gas-phase reaction GeCl3(OEt) → GeCl3 + OEt by a collision-limit estimate on CCSD(T)//PBE0-D3(BJ) (remark: not checked against measurements) → maximum possible log10 k∞ at 200 °C, k∞ in s⁻¹ -21.3, maximum possible log10 k∞ at 300 °C, k∞ in s⁻¹ -14.1, maximum possible log10 k∞ at 400 °C, k∞ in s⁻¹ -9.0
gas-phase reaction SnMe3Cl → SnMe3 + Cl by a collision-limit estimate on PBE0-D3(BJ) (remark: not checked against measurements) → maximum possible log10 k∞ at 200 °C, k∞ in s⁻¹ -28.6, maximum possible log10 k∞ at 300 °C, k∞ in s⁻¹ -20.7, maximum possible log10 k∞ at 400 °C, k∞ in s⁻¹ -15.1
gas-phase reaction Mo(PF3)3 → Mo(PF3)2 + PF3 by a collision-limit estimate on ωB97M-V//PBE0-D3(BJ) (remark: not checked against measurements; a ground state's spin is unsure) → maximum possible log10 k∞ at 200 °C, k∞ in s⁻¹ -6.0, maximum possible log10 k∞ at 300 °C, k∞ in s⁻¹ -1.3, maximum possible log10 k∞ at 400 °C, k∞ in s⁻¹ 2.0
gas-phase reaction TaH → Ta + H by a collision-limit estimate on CCSD(T)//PBE0-D3(BJ) (remark: not checked against measurements; spin-orbit coupling is treated only roughly; a ground state's spin is unsure) → maximum possible log10 k∞ at 200 °C, k∞ in s⁻¹ -9.5, maximum possible log10 k∞ at 300 °C, k∞ in s⁻¹ -5.3, maximum possible log10 k∞ at 400 °C, k∞ in s⁻¹ -2.2
the gas-phase reaction Zr(iPr)Cl3 → ZrCl3 + iPr by a collision-limit estimate on CCSD(T)//PBE0-D3(BJ) (remark: not checked against measurements) → maximum possible log10 k∞ at 200 °C, k∞ in s⁻¹ -10.3, maximum possible log10 k∞ at 300 °C, k∞ in s⁻¹ -5.2, maximum possible log10 k∞ at 400 °C, k∞ in s⁻¹ -1.6
gas-phase reaction Rh(acac)(C4H6) → Rh(C4H6) + acac, C4H6: butadiene, acac: acetylacetonato by a collision-limit estimate on PBE0-D3(BJ) (remark: not checked against measurements) → maximum possible log10 k∞ at 200 °C, k∞ in s⁻¹ -24.7, maximum possible log10 k∞ at 300 °C, k∞ in s⁻¹ -16.7, maximum possible log10 k∞ at 400 °C, k∞ in s⁻¹ -11.0
gas-phase reaction MgBr → Mg + Br by a collision-limit estimate on PBE0-D3(BJ) (remark: not checked against measurements) → maximum possible log10 k∞ at 200 °C, k∞ in s⁻¹ -15.4, maximum possible log10 k∞ at 300 °C, k∞ in s⁻¹ -10.3, maximum possible log10 k∞ at 400 °C, k∞ in s⁻¹ -6.7
gas-phase reaction AlMeCl2(C2H4) → AlMeCl2 + C2H4 by a collision-limit estimate on r2SCAN-D4//PBE0-D3(BJ) (remark: not checked against measurements) → maximum possible log10 k∞ at 200 °C, k∞ in s⁻¹ 12.0, maximum possible log10 k∞ at 300 °C, k∞ in s⁻¹ 12.8
gas-phase reaction Si(NMe2)3(StBu) → Si(NMe2)3 + StBu by a collision-limit estimate on PBE0-D3(BJ) (remark: not checked against measurements) → maximum possible log10 k∞ at 200 °C, k∞ in s⁻¹ -19.2, maximum possible log10 k∞ at 300 °C, k∞ in s⁻¹ -12.1, maximum possible log10 k∞ at 400 °C, k∞ in s⁻¹ -7.2
gas-phase reaction [LaBr3]2 → 2 LaBr3 by a collision-limit estimate on ωB97M(2)//PBE0-D3(BJ) (remark: not checked against measurements) → maximum possible log10 k∞ at 200 °C, k∞ in s⁻¹ -4.0, maximum possible log10 k∞ at 300 °C, k∞ in s⁻¹ 0.0, maximum possible log10 k∞ at 400 °C, k∞ in s⁻¹ 2.9
gas-phase reaction Ti(GeH3)(NMe2)3 → Ti(NMe2)3 + GeH3 by a collision-limit estimate on ωB97M(2)//PBE0-D3(BJ) (remark: not checked against measurements) → maximum possible log10 k∞ at 200 °C, k∞ in s⁻¹ -9.9, maximum possible log10 k∞ at 300 °C, k∞ in s⁻¹ -4.9, maximum possible log10 k∞ at 400 °C, k∞ in s⁻¹ -1.5
gas-phase reaction TaO(NEt2)3 → TaO(NEt2)2 + NEt2 by a collision-limit estimate on PBE0-D3(BJ) (remark: not checked against measurements) → maximum possible log10 k∞ at 200 °C, k∞ in s⁻¹ -19.7, maximum possible log10 k∞ at 300 °C, k∞ in s⁻¹ -12.6, maximum possible log10 k∞ at 400 °C, k∞ in s⁻¹ -7.6
gas-phase reaction Al(OH)2 → Al(OH) + OH by a collision-limit estimate on ωB97M-V//PBE0-D3(BJ) (remark: not checked against measurements) → maximum possible log10 k∞ at 200 °C, k∞ in s⁻¹ -17.2, maximum possible log10 k∞ at 300 °C, k∞ in s⁻¹ -11.3, maximum possible log10 k∞ at 400 °C, k∞ in s⁻¹ -7.1
gas-phase reaction Zn(mmp)2 → Zn(mmp) + mmp, mmp: 1-methoxy-2-methyl-2-propoxo by a collision-limit estimate on CCSD(T)//PBE0-D3(BJ) (remark: not checked against measurements) → maximum possible log10 k∞ at 200 °C, k∞ in s⁻¹ -26.1, maximum possible log10 k∞ at 300 °C, k∞ in s⁻¹ -17.8, maximum possible log10 k∞ at 400 °C, k∞ in s⁻¹ -11.9
gas-phase reaction Al(NH2)3 → Al(NH2)2 + NH2 by a collision-limit estimate on ωB97M-V//PBE0-D3(BJ) (remark: not checked against measurements; a structure keeps a stray imaginary mode) → maximum possible log10 k∞ at 200 °C, k∞ in s⁻¹ -32.1, maximum possible log10 k∞ at 300 °C, k∞ in s⁻¹ -23.3, maximum possible log10 k∞ at 400 °C, k∞ in s⁻¹ -17.1
gas-phase reaction SnH → Sn + H by a collision-limit estimate on ωB97M(2)//PBE0-D3(BJ) (remark: not checked against measurements; spin-orbit coupling is treated only roughly) → maximum possible log10 k∞ at 200 °C, k∞ in s⁻¹ -11.5, maximum possible log10 k∞ at 300 °C, k∞ in s⁻¹ -7.0, maximum possible log10 k∞ at 400 °C, k∞ in s⁻¹ -3.8
gas-phase reaction Ir(acac)(CO)2 → Ir(acac)(CO) + CO, acac: acetylacetonato by a collision-limit estimate on ωB97M-V//PBE0-D3(BJ) (remark: not checked against measurements) → maximum possible log10 k∞ at 200 °C, k∞ in s⁻¹ -11.7, maximum possible log10 k∞ at 300 °C, k∞ in s⁻¹ -6.4, maximum possible log10 k∞ at 400 °C, k∞ in s⁻¹ -2.7
gas-phase reaction [ZnMe(SH)]2 → 2 ZnMe(SH) by a collision-limit estimate on CCSD(T)//PBE0-D3(BJ) (remark: not checked against measurements) → maximum possible log10 k∞ at 200 °C, k∞ in s⁻¹ 9.9, maximum possible log10 k∞ at 300 °C, k∞ in s⁻¹ 11.4, maximum possible log10 k∞ at 400 °C, k∞ in s⁻¹ 12.4
gas-phase reaction [YH3]2 → 2 YH3 by a collision-limit estimate on ωB97M-V//PBE0-D3(BJ) (remark: not checked against measurements) → maximum possible log10 k∞ at 200 °C, k∞ in s⁻¹ -10.4, maximum possible log10 k∞ at 300 °C, k∞ in s⁻¹ -5.2, maximum possible log10 k∞ at 400 °C, k∞ in s⁻¹ -1.6
gas-phase reaction LaCl3(NHMe2) → LaCl3 + HNMe2 by a collision-limit estimate on ωB97M(2)//PBE0-D3(BJ) (remark: not checked against measurements) → maximum possible log10 k∞ at 200 °C, k∞ in s⁻¹ 3.0, maximum possible log10 k∞ at 300 °C, k∞ in s⁻¹ 5.8, maximum possible log10 k∞ at 400 °C, k∞ in s⁻¹ 7.7
gas-phase reaction [Mg(NH2)2]2 → 2 Mg(NH2)2 by a collision-limit estimate on r2SCAN-D4//PBE0-D3(BJ) (remark: not checked against measurements) → maximum possible log10 k∞ at 200 °C, k∞ in s⁻¹ -9.7, maximum possible log10 k∞ at 300 °C, k∞ in s⁻¹ -4.7, maximum possible log10 k∞ at 400 °C, k∞ in s⁻¹ -1.2
the gas-phase reaction SnCl3(acac) → SnCl3 + acac, acac: acetylacetonato by a collision-limit estimate on ωB97M-V//PBE0-D3(BJ) (remark: not checked against measurements) → maximum possible log10 k∞ at 200 °C, k∞ in s⁻¹ -13.0, maximum possible log10 k∞ at 300 °C, k∞ in s⁻¹ -7.2, maximum possible log10 k∞ at 400 °C, k∞ in s⁻¹ -3.1
gas-phase reaction Cr(acac)3 → Cr(acac)2 + acac, acac: acetylacetonato by a collision-limit estimate on PBE0-D3(BJ) (remark: not checked against measurements) → maximum possible log10 k∞ at 200 °C, k∞ in s⁻¹ -12.2, maximum possible log10 k∞ at 300 °C, k∞ in s⁻¹ -6.3, maximum possible log10 k∞ at 400 °C, k∞ in s⁻¹ -2.1
the gas-phase reaction Co(EtCp)2 → Co(EtCp) + EtCp by a collision-limit estimate on r2SCAN-D4//PBE0-D3(BJ) (remark: not checked against measurements; a ground state's spin is unsure) → maximum possible log10 k∞ at 200 °C, k∞ in s⁻¹ -21.5, maximum possible log10 k∞ at 300 °C, k∞ in s⁻¹ -14.1, maximum possible log10 k∞ at 400 °C, k∞ in s⁻¹ -8.8